Simulation summary

| compound | space group | case | theory | remark | result |
|---|---|---|---|---|---|
| Ru3CuAl6 | No. 38 | neutral point defect V_Al (site 2 of 6), supercell of 30 atoms | AM05 | - | DOS near EF (about ±0.4 eV) 0.368 states/eV per atom |
| Pd3Te2 | Cmcm | (100) surface, 3.9 Å film | BEEF-vdW | - | theoretical energy gap 0.00 eV |
| Ti4GaGe7 | No. 5 | point defect Si_Ge (site 1 of 5), site fraction 1/28 | HSE | - | energy of substitution -0.10 eV |
| CaRh2Al2 | P4/nmm | (100) surface, 4.3 Å film | DFT-LDA | doubtful: it includes the strain energy of another functional's geometry | γ_surf 1.56 J m-2 |